GaPdLi2 (F-43m, No. 216) | DFT (r2SCAN) | net moment: 0.0 μB per atom
Fe2OCl2 (Fddd, No. 70) | r2SCAN+U | net moment: 0.0 μB per atom
ThIrI (P4/nmm) | r2SCAN+rVV10 | net moment: 0.0 μB per atom
WLiKCl6 (Pmmm, No. 47) | r2SCAN+U | net moment: 0.0 μB per atom
BaMn2N2 (P-3m1) | DFT (r2SCAN) | net moment: 0.0 μB per atom
ZnMn2Sb2 (P4_2/nmc, No. 137) | r2SCAN+rVV10 | net moment: 0.0 μB per atom
Ta7Ti2O9 (C2/m, No. 12) | DFT-PBE | net moment: 0.0 μB per atom
MnLi2F4 (Cmmm, No. 65) | DFT-PBE | net moment: 0.0 μB per atom
Co4HoB4 (P4_2/nmc, No. 137) | DFT-PBE (remark: 4f moments left out) | net moment: 0.0 μB per atom
CuRa4O5 (Immm, No. 71) | r2SCAN+rVV10 | net moment: 0.0 μB per atom
tungsten trifluoride (Im-3, No. 204) | r2SCAN+U | net moment: 0.0 μB per atom
TlC19F5 (P3, No. 143) | r2SCAN+rVV10 | net moment: 0.0 μB per atom
PaYO4 (C2/m, No. 12) | DFT (r2SCAN) | net moment: 0.0 μB per atom
strontium hydroxyfluoride (Cm, No. 8) | r2SCAN+rVV10 | net moment: 0.0 μB per atom
Ti7Hf6B16 (Imm2, No. 44) | DFT (r2SCAN) | net moment: 0.0 μB per atom
TcVBr4Cl2 (C2, No. 5) | r2SCAN+U | net moment: 0.0 μB per atom
InRb2CsF6 (C2/c, No. 15) | DFT (r2SCAN) | net moment: 0.0 μB per atom
Sn2LiNa2 (I4_1/a, No. 88) | DFT (r2SCAN) | net moment: 0.0 μB per atom
Te2SO7 (Pmn2_1, No. 31) | DFT-PBE | net moment: 0.0 μB per atom
PbBi2Te2S2 (R-3m) | rev-vdW-DF2 | net moment: 0.0 μB per atom
TiLi4S4 (Cmcm, No. 63) | r2SCAN+rVV10 | net moment: 0.0 μB per atom
Li7VN4 (P-43m) | DFT (r2SCAN) | net moment: 0.0 μB per atom
U2As3 (Pnma, No. 62) | DFT-PBE | net moment: 0.0 μB per atom
dysprosium oxide (R-3, No. 148) | DFT (r2SCAN) (remark: 4f moments left out) | net moment: 0.0 μB per atom
VFeO3 (R-3, No. 148) | r2SCAN+rVV10 | net moment: 0.6 μB per atom [lab value: VFeO3 (phase not stated): saturation moment per atom 0.03 μB (4.2 K, at 11 kG, weak net moment, vibrating coil magnetometer)]
ScTlRb2Br6 (Fm-3m, No. 225) | r2SCAN+rVV10 | net moment: 0.0 μB per atom
Au2Y (I4/mmm, No. 139) | DFT-PBE | net moment: 0.0 μB per atom
LiMn2F6 (P1) | r2SCAN+U | net moment: 0.0 μB per atom
baddeleyite-type titanium dioxide | DFT (LDA) | net moment: 0.0 μB per atom
Cs2NaCeF6 (Fm-3m) | hybrid DFT (HSE06) | net moment: 0.1 μB per atom
Ra2TiTcO6 (Amm2) | DFT (r2SCAN) | net moment: 0.0 μB per atom
BiTlO2Cl2 (Pmmn, No. 59) | DFT (r2SCAN) | net moment: 0.0 μB per atom